Computed values

| formula | system | theory | remark | E_th (thermochemical, 0 K) [eV] |
|---|---|---|---|---|
| the gas-phase dissociative electron attachment e⁻ + POCl3 → POCl2 + Cl⁻ | - | B2GP-PLYP-D3(BJ)//ωB97X-D3(BJ) | not checked against measurements | 0.09 |
| gas-phase dissociative ionization e⁻ + As(OEt)2 → As(OEt) + OEt⁺ (rearranged) + 2 e⁻ | - | B2GP-PLYP-D3(BJ)//ωB97X-D3(BJ) | not checked against measurements | 9.31 |
| gas-phase dissociative electron attachment e⁻ + n-C4H10 → CH3CHCH2CH3 + H⁻ | parent molecule: butane | r²SCAN-D4//ωB97X-D3(BJ) | not checked against measurements | 3.22 |
| the gas-phase ion-pair formation e⁻ + CH2FCH=CH2 → CH2FCHCH⁺ (rearranged) + H⁻ + e⁻ | parent molecule: 3-fluoropropene | ωB97M-V//ωB97X-D3(BJ) | not checked against measurements | 11.79 |
| the gas-phase dissociative electron attachment e⁻ + SiHBrI → SiHBr + I⁻ | - | B2GP-PLYP-D3(BJ)//ωB97X-D3(BJ) | not checked against measurements | -0.95 |
| gas-phase dissociative ionization e⁻ + CuCp(CO) → CuCp + CO⁺ + 2 e⁻ | - | ωB97M-V//ωB97X-D3(BJ) | not checked against measurements | 15.98 |
| gas-phase dissociative electron attachment e⁻ + Me2SO → CH3SO + CH3⁻ | parent molecule: dimethyl sulfoxide | CCSD(T)//ωB97X-D3(BJ) | not checked against measurements | 2.19 |
| gas-phase ion-pair formation e⁻ + MoOCl(OtBu) → MoCl(OtBu)⁺ + O⁻ + e⁻ | - | r²SCAN-D4//ωB97X-D3(BJ) | not checked against measurements | 12.36 |
| gas-phase dissociative electron attachment e⁻ + GeH3(iPr) → GeH2(iPr) + H⁻ | - | B2GP-PLYP-D3(BJ)//ωB97X-D3(BJ) | not checked against measurements | 3.01 |
| electron-induced dipolar dissociation of gaseous NiOBr into O⁻ and NiBr⁺ | - | B2GP-PLYP-D3(BJ)//ωB97X-D3(BJ) | not checked against measurements; a ground state's spin is unsure | 10.68 |
| dissociative ionization of gaseous MoFCl₄ into MoFCl₃ + Cl⁺ + 2 e⁻ by electron impact | - | r²SCAN-D4//ωB97X-D3(BJ) | not checked against measurements | 15.39 |
| loss of Cl⁻ from HfF₂Cl on gas-phase electron attachment to leave neutral HfF₂ | - | B2GP-PLYP-D3(BJ)//ωB97X-D3(BJ) | not checked against measurements; the spin-orbit correction may lower a closed shell slightly too much | 1.59 |
| the gas-phase dissociative electron attachment e⁻ + AlF(NH2) → AlF + NH2⁻ | - | PBE0-D3(BJ)//ωB97X-D3(BJ) | not checked against measurements | 1.85 |
| formation of the MnOCl⁺/Cl⁻ ion pair (cation rearranged) in electron collisions with free MnOCl₂ molecules | - | ωB97M-V//ωB97X-D3(BJ) | not checked against measurements; unsure, as CCSD(T) disagrees; a ground state's spin is unsure | 9.00 |
| dissociative electron capture by ZrCl(OH) in the gas phase giving ZrCl + OH⁻ | - | ωB97M-V//ωB97X-D3(BJ) | not checked against measurements; a ground state's spin is unsure | 3.96 |
| the gas-phase dissociative electron attachment e⁻ + dmap → CH2NMe2⁻ + MeCHO | parent molecule: 1-dimethylamino-2-propoxyl radical | PBE0-D3(BJ)//ωB97X-D3(BJ) | not checked against measurements | 0.58 |